Calculated properties

HSE06 predicts that Li2Al2TeSe3 [C2] has a mean distance from Se to its 4 nearest neighbours of 2.490 Å and a mean distance from Te to its 4 nearest neighbours of 2.669 Å.